Simulation summary

We ran HSE on Os_Ti in tetragonal strontium titanium trioxide (Q = 0, S = 1, ~C1) (remark: some of the distortion may be the host's own) and found that its net spin on all the O atoms is 0.58 electrons, its net spin on all the Os atoms is 1.37 electrons, its net spin on all the Sr atoms is 0.01 electrons and its net spin on all the Ti atoms is 0.04 electrons.

We ran r2SCAN on HSE06 geometries on Ru on Zn's site in wurtzite ZnO (P63mc) (charge 0, spin 2, about Cs symmetry) and found that its net spin on all the O atoms is 0.72 electrons, its net spin on all the Ru atoms is 3.18 electrons and its net spin on all the Zn atoms is 0.10 electrons.